DFT results

At the r2SCAN level, the (10-10) surface of ScRe2 (P63/mmc) (ending in Sc2Re over 2 Re) shows a direction-averaged surface stress (tensile positive) of 2.0 N/m. At the r2SCAN level, double perovskite NaNd2IrO6(0 1 0) surface (O-terminated, with O and Nd beneath) (remark: 4f levels left out) shows a direction-averaged surface stress (tensile positive) of 1.3 N/m. At the r2SCAN level, the (001) surface of Ti2CrPt (P4/mmm) (ending in half a plane of Pt over Ti) shows a direction-averaged surface stress (tensile positive) of 2.7 N/m. According to r2SCAN+U, the (10-2) surface of Sr2CoF6 (P21/c) (ending in F over F and Sr) has a direction-averaged surface stress (tensile positive) of -0.4 N/m.